Calculated properties

We ran DFT (PBEsol) on RbSbO2 (C2/c) and found that its mean distance from the Rb site to its 6 nearest neighbours is 2.981 Å.